Calculated properties

SnReF6 [Fm-3m] by r2SCAN → formation energy per atom -2.30 eV atom⁻¹